Calculated properties

The (100) surface of NiBi4 (space group P4/nbm) (9.7 Å film) was studied in r²SCAN (remark: doubtful: it includes the strain energy of another functional's geometry), where its surface energy γ equals 0.33 J/m^2. Within r²SCAN, the (010) face of Mg1 N5 Ti4 (space group Immm, No. 71) (8.4 Å film) is found to have a surface energy γ of 1.35 J/m^2. The (001) face of lanthanum scandate (LaScO$_3$) (space group P2$_1$/m, No. 11) (12.8 Å film) was studied in LDA (remark: doubtful: it includes the strain energy of another functional's geometry), where its surface energy γ equals 0.69 J/m^2. Within MS-PBEl, the (001) face of Ca2 Ga1 Pd6 (space group C2/m, No. 12) (17.6 Å film) (remark: doubtful: it includes the strain energy of another functional's geometry) is found to have a surface energy γ of 0.93 J/m^2. The (100) face of Cu5 Ge1 Pt2 (space group Pbam, No. 55) (5.2 Å film) was studied in HSEsol (remark: doubtful: it includes the strain energy of another functional's geometry), where its surface energy γ equals 1.73 J/m^2. Within HSE, the (010) face of Cl3 Cs1 K2 (space group Immm, No. 71) (6.6 Å film) is found to have a surface energy γ of 0.09 J/m^2. Within GGA-PBEsol, the (110) face of Bi1 Mg2 Pd1 (space group P4/mmm, No. 123) (7.0 Å film) is found to have a surface energy γ of 0.68 J/m^2. Within GGA-PBEsol, the (001) face of Ce1 Pt1 Zn1 (space group Pnma, No. 62) (4.0 Å film) is found to have a surface energy γ of 1.43 J/m^2. The (110) face of L21 MnFe$_2$Al (7.9 Å film) was studied in r2SCAN+rVV10 (remark: not the ground state; doubtful: it includes the strain energy of another functional's geometry), where its surface energy γ equals 2.31 J/m^2. Within r2SCAN+SOC, the (100) surface of SrLaSi4 (space group I-4m2) (4.4 Å film) (remark: doubtful: it includes the strain energy of another functional's geometry) is found to have a surface energy γ of 1.04 J/m^2. The (100) face of Ca1 Mn2 N1 P1 (space group Cmcm, No. 63) (5.3 Å film) was studied in r²SCAN, where its surface energy γ equals 1.42 J/m^2. Within r2SCAN+SOC, the (001) face of Mg1 Pd2 (space group Pnma, No. 62) (8.1 Å film) is found to have a surface energy γ of 1.50 J/m^2. The (111) face of Ce1 Cs2 I6 (space group Fm$\bar{3}$m, No. 225) (20.3 Å film) was studied in HSE (remark: doubtful: it includes the strain energy of another functional's geometry), where its surface energy γ equals 0.03 J/m^2. Within r2SCAN+SOC, the (001) face of Au5 Cu6 Pt1 (space group Immm, No. 71) (17.7 Å film) (remark: doubtful: it includes the strain energy of another functional's geometry) is found to have a surface energy γ of 1.41 J/m^2. Within r²SCAN, the (110) face of Nb2 Sn1 Ti1 (space group F$\bar{4}$3m, No. 216) (4.6 Å film) is found to have a surface energy γ of 1.71 J/m^2. The (100) face of Ag1 La1 Se3 Sr1 (space group P2$_1$/m, No. 11) (7.6 Å film) was studied in HISS+SOC (remark: doubtful: it includes the strain energy of another functional's geometry), where its surface energy γ equals 0.73 J/m^2.